First-principles data

r2SCAN with spin–orbit coupling predicts that K2Zn2Be2Si3O11 (space group Imma) has a VB spin splitting of 0.00 meV, a linear-in-k valence-band spin-splitting parameter of 0.00 eV Å, a CB spin splitting of 0.00 meV and a conduction-band spin-splitting constant α of 0.00 eV Å.